formula	symmetry	method	remark	mean electron mass [electron masses]
PbLi<sub>2</sub>S<sub>3</sub>	No. 44	EV93	-	0.53
AgScSrSe<sub>3</sub>	No. 63	PBEsol	-	0.72
Li<sub>2</sub>RbSb	No. 225	AK13	-	0.52
InLi<sub>2</sub>LaO<sub>4</sub>	No. 164	rev-vdW-DF2	-	0.38
ZnSc<sub>2</sub>GeO<sub>6</sub>	No. 148	r²SCAN	-	0.62
SbN<sub>2</sub>F<sub>5</sub>	No. 71	r2SCAN+D3(BJ)	-	1.28
SiGeS<sub>4</sub>	No. 88	r2SCAN+D3(BJ)	-	0.39
KHClI	No. 6	PBEsol	-	0.40
AuRb<sub>4</sub>I<sub>3</sub>	No. 65	TASK	-	0.98
Ga<sub>2</sub>SeI<sub>4</sub>	No. 139	PBEsol	-	0.32
Ba<sub>2</sub>Se<sub>2</sub>S	No. 2	TM	-	0.39
SbSe<sub>2</sub>S<sub>3</sub>F	No. 1	HSE06+D3(BJ)	doubtful	0.76
HfCl<sub>2</sub>IBr	No. 7	LDA	doubtful	1.70
Zn<sub>5</sub>MgS<sub>3</sub>Se<sub>3</sub>	No. 156	r2SCAN+D3(BJ)-ATM	-	0.18
In<sub>4</sub>CsBr<sub>5</sub>	No. 87	vdW-DF3-opt2	-	0.51
IrZrP	No. 216	PBEsol	-	0.21